Calculated properties

| compound | space group | functional | remark | ΔEf [eV/atom] |
|---|---|---|---|---|
| YRbSe2 | R3m | PET-OMat-S (machine-learned potential) | - | -1.7 |
| Pt2CuIn | Fm-3m | RPA@r²SCAN | - | -0.4 |
| ZnK3F6 | P-1 | DFT (LDA) | doubtful: it includes the strain energy of another functional's geometry | -2.6 |
| InCuSiTe3Se | P1 | DFT (LDA) | - | -0.2 |
| ZrCd2O4 | Imma | SevenNet-0 (machine-learned potential) | - | -2.0 |
| CuRhZrMg | F-43m | DFT (PBEsol) | - | -0.4 |
| AlAgMg2Se4 | I-42m | BEEF-vdW | - | -1.0 |
| NbTa2CN2 | Cm | DFT (PBEsol) | - | -1.0 |